Task: estimate the r²SCAN result for amorphous Zn78W17Si5 oxide (remark: a learned potential made the glass).
Answer: ε(0) 12.8